{"compound": "La2AgCuSi2", "space_group": "P-6m2", "system": "(11-20) surface, 6.4 Å film", "method": "GGA-PBEsol", "electron work function [eV]": 3.69}
{"compound": "SrNi2As2", "system": "(101)-oriented slab, thickness: approx. 8 Å, indexing: ordered cell, substitution: Ge for outermost As", "method": "PW91", "electron work function [eV]": 4.30}
{"compound": "IrPtSi2", "space_group": "#11", "system": "(010) slab, d_slab = 5.3 Å", "method": "GGA-PBEsol", "electron work function [eV]": 4.90}
{"compound": "Ta2CSe", "space_group": "#44", "system": "(010) slab, d_slab = 6.4 Å", "method": "LDA", "electron work function [eV]": 4.99}
{"compound": "PdTeSe", "space_group": "#156", "system": "(11-20) slab, d_slab = 9.8 Å", "method": "LDA", "electron work function [eV]": 4.83}
{"compound": "WMoTe4", "system": "As_Te (next to 2 Mo and 1 W) in a sheet, substitution level 1/24", "method": "r²SCAN", "remark": "doubtful", "electron work function [eV]": 4.99}
{"compound": "2H-niobium disulfide", "system": "nanosheet, 1-layer", "method": "PBE+D2", "electron work function [eV]": 6.05}
{"compound": "TaNbC2", "space_group": "R-3m", "system": "(11-20) surface, 9.5 Å film", "method": "optB86b-vdW", "electron work function [eV]": 4.15}
{"compound": "tantalum monoboride", "system": "(001)-oriented slab, ~8 Å thick", "method": "r²SCAN", "electron work function [eV]": 3.62}
{"compound": "ferrous chloride", "space_group": "#166", "system": "nanosheet, 3 monolayers", "method": "GGA-PBE", "electron work function [eV]": 5.38}
{"compound": "Ru5Rh2", "space_group": "C2/m", "system": "(100) surface, 4.4 Å film", "method": "GGA-PBEsol", "electron work function [eV]": 4.81}
{"compound": "rocksalt nickel hydride", "system": "(110) slab, d_slab = 3.9 Å", "method": "GGA-PBEsol", "electron work function [eV]": 4.51}
{"compound": "vulcanite (copper monotelluride)", "system": "nanosheet, 2 monolayers", "method": "PBE+D3", "electron work function [eV]": 4.44}
{"compound": "GeSb2STe3", "system": "neutral Va_Sb (site 2 of 2) in a sheet, simulation box of 28 atoms", "method": "revTPSS", "remark": "doubtful", "electron work function [eV]": 5.28}
{"compound": "ZrTiGe2", "space_group": "#38", "system": "(010) slab, d_slab = 5.8 Å", "method": "GGA-PBE", "electron work function [eV]": 3.92}
{"compound": "fluorite-type platinum dialuminide", "system": "(111) slab, d_slab = 13.6 Å", "method": "MS2", "electron work function [eV]": 4.25}
{"compound": "ScTaGaAl", "space_group": "#25", "system": "(110) slab, d_slab = 9.4 Å", "method": "GGA-PBEsol", "electron work function [eV]": 4.37}
{"compound": "W2Co2BP", "space_group": "#31", "system": "(010) slab, d_slab = 17.5 Å", "method": "GGA-PBE", "electron work function [eV]": 4.85}
{"compound": "IrCo2Al", "space_group": "#71", "system": "(010) slab, d_slab = 6.1 Å", "method": "GGA-PBEsol", "electron work function [eV]": 4.98}
{"compound": "RuGe", "space_group": "Pm-3m", "system": "(110) surface, 6.4 Å film", "method": "GGA-PBEsol", "electron work function [eV]": 4.87}
{"compound": "LiC6", "space_group": "P6/mmm", "system": "(10-10) surface, 3.7 Å film", "method": "GGA-PBE", "electron work function [eV]": 6.24}
{"compound": "antimony arsenide", "system": "(11-20)-oriented slab, around 10 angstroms thick, outermost antimony swapped out for bismuth", "method": "LDA", "electron work function [eV]": 4.43}
{"compound": "CoNiSi4", "space_group": "#166", "system": "(11-20) slab, d_slab = 3.8 Å", "method": "GGA-PBEsol", "electron work function [eV]": 4.73}
{"compound": "B2NP", "space_group": "#160", "system": "(11-20) slab, d_slab = 4.3 Å", "method": "GGA-PBE", "electron work function [eV]": 5.47}